[r2SCAN with HSE06 band edges] O16 Sr2 Zr7 in No. 148, antisite strontium on the zirconium sublattice, Wyckoff position 18f (0.0, 0.37, 0.89) (remark: further charges may be stable): emission FWHM at 300 K for electron capture in charge state -1 = 0.69 eV
[RPA+ on HSE06's orbitals] Cu2O, H migration by the interstitial mechanism, cuprite, charge -1 (remark: The lowest form's or the saddle's largest moves, in the smaller cell and then in HSE06, add up to over 0.8 Å, so HSE06's value is less sure; this method missed its lab check): barrier to long-range migration in 3D = 0.18 eV